compound  system  functional  boron-11 quadrupole coupling constant (QCC) [MHz]  nuclear quadrupole coupling asymmetry η  integrated spin magnetization in the atom's Voronoi volume [electrons]
h-BN  N_{B} defect, at the measured lattice, charge +1, spin 1/2, about D3h symmetry, nucleus: B with 3 N at 1.44 to 1.46 Å, 4.35 Å from the atom with the most spin, mean of 3 alike  HSE06 hybrid DFT  3.70  0.16  0.002